DFT results

According to HISS, W_V in Rh3V (space group #221) (1/8 substitution) has a density of states within about 0.4 eV of the Fermi energy of 0.371 states/eV per atom. According to GGA-PBEsol, TiTaSi (space group I4/mmm) has a density of states within about 0.4 eV of the Fermi energy of 0.587 states/eV per atom. At the r²SCAN level, Al_Ge (next to 4 Ir and 2 Pt) in PtIr3Ge4 (space group #6) (1/16 substitution) shows a density of states within about 0.4 eV of the Fermi energy of 0.369 states/eV per atom. At the r²SCAN+SOC level, a two-dimensional crystal of ScGeTe3 shows a density of states within about 0.4 eV of the Fermi energy of 0.390 states/eV per atom. According to vdW-DF3-opt2, Pt_Mo in A15 Mo3Ge (1/24 substitution) has a density of states within about 0.4 eV of the Fermi energy of 0.575 states/eV per atom. According to optB88-vdW, AgAuPdSc (space group #119) has a density of states within about 0.4 eV of the Fermi energy of 0.405 states/eV per atom. According to HSE12s, Ir_Co (next to 9 Co and 3 Cu) in Cu4Ni3Co3 (space group #156) (16.7% Ir-doped) (remark: doubtful: the cells may be in different spin or electronic states, so their differences needn't come from the stated change) has a density of states within about 0.4 eV of the Fermi energy of 0.303 states/eV per atom, a degree of spin polarisation around EF of -23.84 %, a total magnetic moment per cell of 16.84 μ_B and a highest spin moment of any atom of 2.253 μ_B. According to GGA-PBEsol, Mo substituting for Co in C15 TiCo2 (space group Fd-3m) (1 in 16) has a density of states within about 0.4 eV of the Fermi energy of 1.360 states/eV per atom.